DFT results

With r2SCAN ΔSCF on r2SCAN+rVV10 geometries, we obtain for a C atom (in a molecule with no bond to the surface; bonded to N and 3 C; one of 2 alike) of intact adsorbed Mo(NtBu)2(NMe2)2 on (101)-oriented α-cristobalite SiO2 with surface concentrations of 2.4 × 10¹⁴ OSi(CH3)3/cm² and 2.4 × 10¹⁴ OH/cm² (adsorbed at an areal density of 0.61/nm²) (remark: not checked against measurements; one of several forms of this termination) a core-level C 1s binding-energy shift (relative to C bonded to N and 3 C in gaseous Mo(NtBu)2(NMe2)2) of -0.69 eV, an initial-state part of the C 1s shift (relative to C bonded to N and 3 C in gaseous Mo(NtBu)2(NMe2)2) of -0.09 eV and a final-state (screening) part of the C 1s shift (relative to C bonded to N and 3 C in gaseous Mo(NtBu)2(NMe2)2) of -0.60 eV.
With r2SCAN ΔSCF on r2SCAN+rVV10 geometries, we obtain for a C atom (in C5HF6O2; bonded to H and 2 C) of reacted hexafluoroacetylacetone (enol) (split into C5HF6O2 (on Hf and O) and H (on O)) on bare monoclinic HfO2(001) (coverage 0.95 per nm²) (remark: not checked against measurements; the surface is metastable, as it has a lower form; other products may be lower) a core-level C 1s binding-energy shift (relative to C bonded to H and 2 C in gaseous Hhfac) of -2.29 eV, an initial-state part of the C 1s shift (relative to C bonded to H and 2 C in gaseous Hhfac) of -0.86 eV and a final-state (screening) part of the C 1s shift (relative to C bonded to H and 2 C in gaseous Hhfac) of -1.43 eV.
With HSE06 ΔSCF on r2SCAN+rVV10 geometries, we obtain for a C atom (in C2H6AlO; bonded to 3 H and Al) of the adsorbed product of the step O-AlMe2* + H2O2 → O-AlMe(OMe)* + H2O (earlier: AlMe3 monomer binds at O-H and loses Me as CH4) on (0001)-oriented α-Al2O3 with its surface hydroxylated to 15.3 bridging OH per nm² (adsorbed at an areal density of 0.73/nm²) (remark: not checked against measurements; the product may have lower forms) a core-level C 1s binding-energy shift (relative to C bonded to 3 H and Al in gaseous AlMe3) of -1.68 eV.
With RPBE ΔSCF on r2SCAN+rVV10 geometries, we obtain for a C atom (in C4H9S; bonded to 3 H and C) of reacted BuSH (split into C4H9S (on Si) and H (on Si)) on bare Pnma-NiSi(010) (shortest cell edge along b) (adsorbed at an areal density of 0.89/nm²) (remark: not checked against measurements; the thin slab distorts; the surface is metastable, as it has a lower form; other products may be lower; the hole is probably overscreened in this small cell) a core-level C 1s binding-energy shift (relative to C bonded to 3 H and C in gaseous BuSH, after adding the adsorbate-free surface's work function) of -0.85 eV.
With RPBE ΔSCF on r2SCAN+rVV10 geometries, we obtain for a C atom (bonded to 2 H, N and C; one of 4 alike) of intact adsorbed SiH2(NEt2)2 on bare Ru(0001) (coverage 0.63 per nm²) (remark: not checked against measurements; at best metastable, as a reacted form is lower) a core-level C 1s binding-energy shift (relative to C bonded to 2 H, N and C in gaseous SiH2(NEt2)2, after adding the adsorbate-free surface's work function) of -1.09 eV.
Calculations on a C atom (bonded to 1 C at 1.65 Å and 3 Si at 1.91 to 1.94 Å; 1.3 Å from the defect's centre; 1.3 Å into the 4H-SiC from the interface at the Si face (0001) of 4H-SiC) at a regular C-C bond with added O (charge 0; 0.5 Å into the 4H-SiC from the interface at the Si face (0001) of 4H-SiC) in a stack of model 4 of SiO2 on polar 4H-SiC surfaces with HSE06 ΔSCF (remark: atoms' shifts narrowly missed their lab check; one small model of the interface; a bond of the stack has broken; the named bond stays whole, and another breaks) yield a core-level C 1s binding-energy shift (relative to the same atom without the defect) of -0.06 eV.